Calculated properties

gas-phase adduct of MoF5 with H2O2 preceding protonolysis to Mo(OOH)F4 and HF, doublet
functional: r²SCAN-D4//ωB97X-D3(BJ)
remark: not checked against measurements
relative enthalpy at 298 K (vs. separated reactants): -83.8 kJ mol⁻¹

the reactant complex of the gas-phase ligand exchange Sb(N(CH3)2)3 + Zn(C2H5)2 → Sb(N(CH3)2)2(C2H5) + Zn(N(CH3)2)(C2H5), singlet
functional: r²SCAN-D4//ωB97X-D3(BJ)
remark: not checked against measurements
relative enthalpy at 298 K (vs. separated reactants): -51.9 kJ mol⁻¹

product complex of the gas-phase silylation Cu(iPr-amd) + Si2Cl6 → Cu(SiCl3) + SiCl3N(C(CH3)(NCH(CH3)2))(CH(CH3)2), singlet; iPr-amd: N,N'-diisopropylacetamidinate
functional: r²SCAN-D4//ωB97X-D3(BJ)
remark: not checked against measurements
relative enthalpy at 298 K (vs. separated reactants): -237.0 kJ mol⁻¹

reactant complex of the gas-phase protolysis CrO2Cl2 + HN(CH3)2 → CrO2(N(CH3)2)Cl + HCl, singlet
functional: ωB97M-V//ωB97X-D3(BJ)
remark: not checked against measurements
relative enthalpy at 298 K (vs. separated reactants): -59.4 kJ mol⁻¹

intermediate of the gas-phase oxidative addition Ir(C2H4)Cp + CH4 → IrH(C2H4)(CH3)Cp, singlet, with both the old and the new bonds
functional: PW6B95-D3(BJ)//ωB97X-D3(BJ)
remark: not checked against measurements
relative enthalpy at 298 K (vs. separated reactants): -23.3 kJ mol⁻¹

the reactant complex of the gas-phase protolysis TaBr3F2 + HF → TaBr2F3 + HBr, singlet
functional: PW6B95-D3(BJ)//ωB97X-D3(BJ)
remark: not checked against measurements
relative enthalpy at 298 K (vs. separated reactants): -25.9 kJ mol⁻¹

reactant complex of the gas-phase ligand exchange Co(acac)2 + SiH2I2 → Co(acac)I + SiH2IOC(CH3)(CHC(CH3)(O)), quartet; acac: acetylacetonate
functional: PBE0-D3(BJ)//ωB97X-D3(BJ)
remark: not checked against measurements
relative enthalpy at 298 K (vs. separated reactants): -26.4 kJ mol⁻¹

post-reactive complex for Ta(CH3O)5 + Si2H6 → TaH(CH3O)4 + CH3OSiH2SiH3 (ligand exchange, gas phase), singlet
functional: ωB97M-V//ωB97X-D3(BJ)
remark: not checked against measurements
relative enthalpy at 298 K (vs. separated reactants): -7.9 kJ mol⁻¹

pre-reactive complex for gas-phase ligand exchange between Ti(C2H5)2F2 and Zn(C2H5)2 to form Ti(C2H5)3F and Zn(C2H5)F, singlet
functional: r²SCAN-D4//ωB97X-D3(BJ)
remark: not checked against measurements
relative enthalpy at 298 K (vs. separated reactants): -22.6 kJ mol⁻¹

the reactant complex of the gas-phase ligand exchange ScCl3 + BBr3 → ScBrCl2 + BBr2Cl, singlet
functional: ωB97M-V//ωB97X-D3(BJ)
remark: not checked against measurements
relative enthalpy at 298 K (vs. separated reactants): -55.4 kJ mol⁻¹

the reactant complex of the gas-phase abstraction Rh(EtCp)(CO)2 + OH → Rh(cyclo[C(CHCH3)CHCHCHCH])(CO)2 + H2O, doublet
functional: ωB97M-V//ωB97X-D3(BJ)
remark: not checked against measurements
relative enthalpy at 298 K (vs. separated reactants): -74.6 kJ mol⁻¹

pre-reaction complex of the gas-phase oxidative addition Rh(CH2CHCH2)(CO) + H2S → RhH(CH2CHCH2)(SH)(CO), singlet
functional: r²SCAN-D4//ωB97X-D3(BJ)
remark: not checked against measurements
relative enthalpy at 298 K (vs. separated reactants): -120.1 kJ mol⁻¹

product complex of the gas-phase ligand exchange Al(CH3CH(CH3)O)(CH3)2 + GeH4 → AlH(CH3)2 + GeH3OCH(CH3)2, singlet
functional: ωB97M-V//ωB97X-D3(BJ)
remark: not checked against measurements
relative enthalpy at 298 K (vs. separated reactants): 18.8 kJ mol⁻¹

the reactant complex of the gas-phase oxidative addition CuI + CH3CH2I → Cu(C2H5)I2, singlet
functional: PW6B95-D3(BJ)//ωB97X-D3(BJ)
remark: not checked against measurements
relative enthalpy at 298 K (vs. separated reactants): -107.0 kJ mol⁻¹

intermediate species formed as PtF6 and CH3OH undergo gas-phase protonolysis to Pt(CH3O)F5 and HF, triplet, whose only reacting bonds are the old Pt-F and the new H-F
functional: PBE0-D3(BJ)//ωB97X-D3(BJ)
remark: not checked against measurements; strong spin-orbit coupling is left out
relative enthalpy at 298 K (vs. separated reactants): -39.4 kJ mol⁻¹

reactant complex (RC) of Zr(N(CH3)2)4 + HCOOH → Zr(N(CH3)2)3(HCOO) + HN(CH3)2, a gas-phase protolysis, singlet
functional: r²SCAN-D4//ωB97X-D3(BJ)
remark: not checked against measurements
relative enthalpy at 298 K (vs. separated reactants): -52.2 kJ mol⁻¹

pre-reactive complex in the gas-phase insertion reaction of Ta(CH3)3Cl2 with SiF2 to give Ta(SiF2CH3)(CH3)2Cl2, singlet
functional: PBE0-D3(BJ)//ωB97X-D3(BJ)
remark: not checked against measurements
relative enthalpy at 298 K (vs. separated reactants): -17.7 kJ mol⁻¹

reactant complex of the gas-phase ligand exchange Ni(acac)2 + SiH3N(CH3)2 → Ni(N(CH3)2)(acac) + SiH3OC(CH3)(CHC(CH3)(O)), triplet; acac: acetylacetonate
functional: PBE0-D3(BJ)//ωB97X-D3(BJ)
remark: not checked against measurements; a ground state's spin is unsure
relative enthalpy at 298 K (vs. separated reactants): -68.5 kJ mol⁻¹

product complex of the gas-phase protolysis Ir(acac)3 + HI → Ir(acac)2I + Hacac, singlet; Hacac: acetylacetone (enol), acac: acetylacetonate
functional: PW6B95-D3(BJ)//ωB97X-D3(BJ)
remark: not checked against measurements
relative enthalpy at 298 K (vs. separated reactants): -52.1 kJ mol⁻¹

reactant complex of the gas-phase oxidative addition Rh(EtCp) + H2O → RhH(EtCp)(OH), triplet
functional: PBE0-D3(BJ)//ωB97X-D3(BJ)
remark: not checked against measurements
relative enthalpy at 298 K (vs. separated reactants): -55.2 kJ mol⁻¹

product complex of the gas-phase protolysis Ni(CH2CHCH2)Cp + (CH3)3CNH2 → Ni((CH3)3CNH)Cp + CH3CHCH2, singlet
functional: ωB97M-V//ωB97X-D3(BJ)
remark: not checked against measurements
relative enthalpy at 298 K (vs. separated reactants): 31.1 kJ mol⁻¹

post-reactive complex for Ga(C2H5)(CH3)2 + Zn(C2H5)2 → Ga(C2H5)2(CH3) + Zn(C2H5)(CH3) (ligand exchange, gas phase), singlet
functional: PW6B95-D3(BJ)//ωB97X-D3(BJ)
remark: not checked against measurements
relative enthalpy at 298 K (vs. separated reactants): -35.3 kJ mol⁻¹

reactant complex of the gas-phase oxidative addition Rh(Me-amd)(CO)2 + HI → RhH(Me-amd)I(CO)2, singlet; Me-amd: N,N'-dimethylacetamidinate
functional: r²SCAN-D4//ωB97X-D3(BJ)
remark: not checked against measurements
relative enthalpy at 298 K (vs. separated reactants): -51.5 kJ mol⁻¹

pre-reaction complex of the gas-phase oxidative addition PtCl2(CO) + HF → PtHCl2F(CO), singlet
functional: ωB97M-V//ωB97X-D3(BJ)
remark: not checked against measurements
relative enthalpy at 298 K (vs. separated reactants): -77.6 kJ mol⁻¹